Simulation summary

formula & case & theory & remark & activation barrier [eV] & reverse barrier [eV] \\
\hline
otherwise adsorbate-free Si(001)-2×1 at −1.5% in-plane strain & reaction SiH3* → SiH2* + H* (decomposition of an adsorbed fragment; the group's H moves to a surface Si atom that is three or more bonds from its site, and its Si atom bonds to a surface Si atom that is two bonds from its site) at the two atoms of one dimer (Si-SiH3 and Si-H), 2.29 nm² slab cell & rev-vdW-DF2//r²SCAN+rVV10 & r2SCAN+rVV10 missed its lab check on barriers; a bare dimer is flat rather than buckled in some state; a spin crossing wasn't calculated; its electronic state is in doubt & 1.27 & 1.60 \\